RuNi3Al4 (Im-3m)
functional: DFT (PBEsol)
mean density of states in a window of roughly ±0.2 eV centred on EF: 0.496 states/eV per atom
G_VRH: 76.70 GPa
Young's modulus E in the Hill approximation: 202.2 GPa
C11: 229.6 GPa
C12: 163.2 GPa
C44: 133.0 GPa

tetragonal VS2 (vanadium sulfide) (P42/mnm)
functional: PBEsol+SOC
mean density of states in a window of roughly ±0.2 eV centred on EF: 0.775 states/eV per atom

tetragonal YZr2N3 (yttrium zirconium nitride) (I4/mmm), under biaxial strain of +0.5% in the (001) plane
functional: WC
mean density of states in a window of roughly ±0.2 eV centred on EF: 0.269 states/eV per atom
elastic strain energy: 1.084 meV per atom
average in-plane normal stress (+ tensile, − compressive): 2.606 GPa

tetragonal Rh2IrSb (rhodium iridium antimonide) (I4/mmm)
functional: DFT-LDA
mean density of states in a window of roughly ±0.2 eV centred on EF: 1.354 states/eV per atom
Fermi velocity averaged over the Fermi surface: 2.436 10⁵ m/s

orthorhombic Ca-Rh-Ag-Ga compound Ca2RhAgGa (Imm2), at the lattice parameters of Ca2RhCuGa
functional: hybrid DFT (HSE06)
mean density of states in a window of roughly ±0.2 eV centred on EF: 0.344 states/eV per atom

monoclinic CaAg2P (calcium silver phosphide) (Cm)
functional: rev-vdW-DF2
mean density of states in a window of roughly ±0.2 eV centred on EF: 0.422 states/eV per atom
Fermi velocity averaged over the Fermi surface: 4.454 10⁵ m/s

MoSi2-type Ti2Pd (I4/mmm)
functional: DFT-LDA
mean density of states in a window of roughly ±0.2 eV centred on EF: 0.607 states/eV per atom
Fermi velocity averaged over the Fermi surface: 4.191 10⁵ m/s

cubic Fe-Ni-Sn compound Fe2NiSn (F-43m)
functional: DFT (PBEsol)
mean density of states in a window of roughly ±0.2 eV centred on EF: 0.823 states/eV per atom
Fermi velocity averaged over the Fermi surface: 3.218 10⁵ m/s
electron spin polarization in an energy window around EF: -48.32 %
G_VRH: 49.67 GPa
Young's modulus E in the Hill approximation: 135.8 GPa
C11: 190.6 GPa